- low-density a-InGaZnO$_{4}$ model with ρ = 4.75 g·cm⁻³, Ga atom (bonded to 4 O; 2.46 Å from the defect) at interstitial H (charge -1; as a hydroxyl; nearest metals Ga at 2.5 Å, Zn at 2.7 Å, In at 2.8 Å, In at 3.1 Å and In at 3.1 Å): r2SCAN (remark: such values missed their lab check; a learned potential made the glass; metals trap two of the electrons, and in HSE06 such forms are almost never as stable as charge +1; includes a lasting rearrangement of the glass) C_Q(⁷¹Ga) -19.5 MHz, asymmetry parameter η of the electric field gradient tensor 0.56
- perovskite (SrTiO$_{3}$)_8 containing 4 substitutional Ca at Sr positions, epitaxial (001) film, in-plane biaxial strain of -1%, single quasirandom supercell in space group Pm, a ≤ b in pseudocubic notation: r²SCAN+rVV10 (remark: not checked against measurements; for one orientation of the dopants) a 3.829 Å, b 3.829 Å, unit-cell dimension c 3.892 Å, V/f.u. 57.06 Å³
- hydrogenated amorphous silicon carbide (SiC:H) with 42% H (modelled as Si40C44H60), reaction Si-Si + H2O → Si-OH + H-Si of one molecule with one Si-Si bond, at one 2.49 Å bond picked for a low product, with the attacked Si bonded to 1 H, 2 C and 1 Si, and the leaving Si to 3 C and 1 Si at angles of 98°, 107° and 135° to the bond: transition-state theory on r²SCAN+rVV10 (remark: not checked against measurements; the glass is a bond-switching model; no tunnelling or back reaction) lg A at 900 °C (prefactor A in s⁻¹, incl. ZPVE contribution) 11.9
- reactant adduct in the vapor-phase ligand-exchange step MoI$_{4}$ + AlH(CH$_{3}$)$_{2}$ → MoHI$_{3}$ + Al(CH$_{3}$)$_{2}$I, spin multiplicity 3: ωB97X-D3(BJ) entropy with respect to the infinitely separated reactants (298 K, 1 bar) -153.5 J/(mol K), Hirshfeld charge of the first reactant fragment 0.27 e, spin density summed over the first reactant's atoms 1.99